Computed values

Sb3AsTe6 in P2_1/m, hydrogen at an interstitial site (H_i) by the study of a defect (r2SCAN+rVV10, against HSE06's band edges) → defect formation energy at mid-gap under the most favorable growth conditions 1.17 eV